| crystal | symmetry | functional | C33 [GPa] | C44 [GPa] | isotropic Poisson ratio (VRH) | polycrystalline longitudinal elastic wave velocity vl [km/s] | transverse elastic wave velocity in the polycrystal [km/s] | θD from the mean sound velocity [K] |
|---|---|---|---|---|---|---|---|---|
| Y2AgAuTe | P-6m2 | DFT (r2SCAN) | 78.50 | 1.23 | 0.453 | 3.152 | 0.921 | 104.6 |
| CsRb2Na3P2 | R-3m | DFT-PBEsol | 32.87 | 8.07 | 0.304 | 2.887 | 1.532 | 155.8 |